orthorhombic Zn$_{2}$TiO$_{4}$ [Imma, No. 74], (001) facet, Zn-terminated, with 2 O beneath, from the bulk band edges by DFT-HSE06 -> electron affinity 3.6 eV
monoclinic Cu$_{2}$CdGeTe$_{3}$S [Cm, No. 8], Sb-for-Ge substitution by r²SCAN+rVV10 with HSE06 band edges -> transition level above valence band (+1/0) 0.55 eV, transition level below conduction band (+1/0) 0.21 eV
RbH2SBr [Pmma] by r²SCAN+rVV10 -> calculated layer band gap 4.45 eV
monoclinic In$_{2}$Te$_{2}$Se [Cc, No. 9], H at an interstitial site, under the most favorable growth conditions for the defect by r²SCAN+rVV10 with HSE06 band edges -> formation energy with Fermi level at valence band top (charge +1) 0.19 eV, formation energy with Fermi level at valence band top (charge 0) 1.84 eV, formation energy with Fermi level at valence band top (charge -1) 2.84 eV, formation energy with Fermi level at valence band top (charge -2) 5.06 eV
hexagonal CeMgTl [P$\bar{6}$2m, No. 189], (10$\bar{1}$1) facet, Mg-terminated, with Ce beneath and, on the other side, Ce-terminated, with Mg beneath by DFT-r2SCAN -> mean surface energy 1.03 J/m², mean tensile surface stress averaged over directions 0.5 N/m
leiteite ZnAs$_{2}$O$_{4}$, Zn vacancy, under the most favorable growth conditions for the defect by r²SCAN+rVV10 with HSE06 band edges -> formation energy with Fermi level in mid gap 2.15 eV
hexagonal Tl$_{3}$PO$_{4}$ [P6$_{3}$, No. 173], (11$\bar{2}$0) facet, Tl-terminated, with Tl beneath, from the bulk band edges by DFT-HSE06 -> electron affinity 2.0 eV
tetragonal Sr$_{4}$Ca$_{3}$Mg [P4/mmm, No. 123], (100) facet, terminated by Ca$_{2}$Mg (out of Ca$_{3}$Mg), with 4 Sr beneath and, on the other side, terminated by Ca (out of Ca$_{3}$Mg), with 4 Sr beneath by DFT-r2SCAN -> mean surface energy 0.52 J/m², mean tensile surface stress averaged over directions 0.2 N/m
BaMo3O10 [P21/c], Cl on O's site, site 4e at 0.43 0.64 0.92 by r²SCAN with HSE06 band edges (remark: further charges may be stable) -> zero phonon line (hole capture at charge 0) 3.16 eV, relaxation energy (hole capture at charge 0) 0.87 eV, mean phonon energy (hole capture at charge 0) 71 meV, lower bound on the Huang Rhys factor (hole capture at charge 0) 12.2, classical barrier to nonradiative capture (hole capture at charge 0) 1.51 eV, emission peak if radiative (hole capture at charge 0) 2.29 eV
LiBeP [P4/nmm], interstitial H, in the growth that favours it most by r²SCAN with HSE06 band edges (remark: further charges may be stable) -> formation energy with Fermi level in mid gap 2.16 eV
orthorhombic Bi$_{3}$GaS$_{6}$ [Cmc2$_{1}$, No. 36], S antisite on the Bi site, 8b site (0.19, 0.4, 0.07) by r²SCAN+rVV10 with HSE06 band edges (remark: further charges may be stable) -> transition level above valence band (+1/-1) 0.92 eV, transition level below conduction band (+1/-1) 1.22 eV
orthorhombic Ag$_{2}$FeSnSe$_{4}$ [Pmn2$_{1}$, No. 31], (110) facet, FeSe-terminated, with Se beneath by r²SCAN+rVV10 -> outer atoms move out from slab middle (Se) 0.07 Å, outer atoms move out from slab middle (Fe) -0.91 Å
keutschite (AgCu$_{2}$AsS$_{4}$), Mg-for-Cu substitution by DFT-HSE06 -> transition level above valence band (+1/0) 1.18 eV, transition level below conduction band (+1/0) 0.01 eV
orthorhombic RbGd$_{2}$CuSe$_{4}$ [Cmcm, No. 63], (100) facet, RbGd$_{2}$CuSe$_{4}$-terminated, with RbGd$_{2}$CuSe$_{4}$ beneath by r²SCAN+rVV10 -> outer atoms move out from slab middle (Rb) 0.24 Å, outer atoms move out from slab middle (Gd) -0.31 Å, outer atoms move out from slab middle (Cu) -0.44 Å
orthorhombic YCu$_{2}$ [Imma, No. 74], antimony dissolved at low concentration by DFT-r2SCAN (remark: it replaces Cu) -> heat of solution at saturation 1.00 eV, change of volume 12.3 Å³ per solute atom
orthorhombic La$_{3}$B$_{2}$N$_{4}$ [Immm, No. 71], (100) facet, La$_{3}$B$_{2}$N$_{4}$-terminated, with La$_{3}$B$_{2}$N$_{4}$ beneath by DFT-r2SCAN -> surface energy 1.2 J/m²
orthorhombic Ga$_{3}$Al$_{2}$P$_{3}$S$_{3}$ [Pmm2, No. 25], Eu-for-Ga substitution, Wyck. 2h, x/a = 0.5, y/b = 0.17, z/c = 0.49 by r²SCAN with HSE06 band edges -> transition level above valence band (+1/0) 0.43 eV, transition level below conduction band (+1/0) 2.24 eV, transition level above valence band (0/-1) 1.16 eV, transition level below conduction band (0/-1) 1.51 eV
orthorhombic CaZnO$_{2}$ [Pna2$_{1}$, No. 33], (010) facet, O-terminated, with CaZn, O and CaZnO beneath by DFT-r2SCAN -> surface energy 1.0 J/m²
bixbyite In$_{2}$O$_{3}$ [Ia$\bar{3}$, No. 206], Zn-for-In substitution complexed with a Ga-for-In substitution by PBE0 (remark: the host may rearrange around Ga_In–Zn_In(+1); the host may rearrange around Zn_In(+1)) -> binding energy (positive if they attract) (Ga_In(0) + Zn_In(+1) → Ga_In–Zn_In(+1)) 0.11 eV
BaAl(BO3)F2 [P-62c], N on O's site, in the growth that favours it most by r²SCAN with HSE06 band edges -> formation energy with Fermi level at valence band top (charge +3) -1.19 eV, formation energy with Fermi level at valence band top (charge +2) -0.36 eV, formation energy with Fermi level at valence band top (charge 0) 3.00 eV, formation energy with Fermi level at valence band top (charge -1) 6.49 eV
lisiguangite (BiCuPtS$_{3}$), Cu antisite on the Pt site, under the most favorable growth conditions for the defect by r²SCAN with HSE06 band edges (remark: further charges may be stable) -> formation energy with Fermi level at valence band top (charge 0) 0.33 eV, formation energy with Fermi level at valence band top (charge -1) 1.28 eV
Y2ZnO4 [C2/m], interstitial H by r²SCAN with HSE06 band edges -> transition level above valence band (+1/-1) 2.73 eV, transition level below conduction band (+1/-1) 1.90 eV
orthorhombic MgCrO$_{4}$ [Cmcm, No. 63], O self-interstitial by r²SCAN with HSE06 band edges -> transition level above valence band (+1/0) 1.21 eV, transition level below conduction band (+1/0) 2.58 eV
ZrCuSiAs-type LaZnAsO, Se-for-As substitution, under the most favorable growth conditions for the defect by r²SCAN with HSE06 band edges -> formation energy with Fermi level in mid gap 0.39 eV
WTe$_{0.727}$S$_{1.273}$ [R3m, No. 160], chemically disordered alloy by DFT-HSE06 -> calculated band gap 1.6 eV
Tm6UO12 [R-3], interstitial H by DFT-HSE06 (remark: further charges may be stable; 4f levels left out) -> transition level above valence band (+1/0) 2.49 eV, transition level below conduction band (+1/0) 1.23 eV
zinc-blende ZnSe, migration of the N interstitial, charge state 0, unpaired electrons: 1 by RPA+ on HSE06's orbitals (remark: this method missed its lab check) -> migration barrier (in all three dimensions) 1.28 eV
monoclinic CsCdAsSe$_{3}$ [P2$_{1}$/c, No. 14], Li-for-Cd substitution by DFT-HSE06 (remark: further charges may be stable) -> transition level above valence band (0/-1) 0.32 eV, transition level below conduction band (0/-1) 2.51 eV
beta-Ga$_{2}$O$_{3}$ [C2/m, No. 12], C-for-O substitution complexed with a C-for-O substitution by DFT-HSE06 -> binding energy (positive if they attract) (C_O(0) + C_O(+1) → C_O–C_O(+1)) 3.22 eV, binding energy (positive if they attract) (C_O(-1) + C_O(0) → C_O–C_O(-1)) 2.96 eV, binding energy (positive if they attract) (C_O(-1) + C_O(-1) → C_O–C_O(-2)) 3.16 eV
CaAl2Si2-type BaCd$_{2}$As$_{2}$, C-for-As substitution by DFT-HSE06 -> transition level above valence band (0/-1) 0.01 eV, transition level below conduction band (0/-1) 0.97 eV
SrAu3Al2 [Pnma], neutral Sr vacancy, Sr-rich by DFT-r2SCAN -> unrelaxed formation energy 3.47 eV
kyanite (Al$_{2}$SiO$_{5}$) [P$\bar{1}$, No. 2], F-for-O substitution, 2i site at (0.32, 0.12, 0.32) by r²SCAN with HSE06 band edges (remark: further charges may be stable) -> transition level above valence band (+1/-1) 7.09 eV, transition level below conduction band (+1/-1) 0.61 eV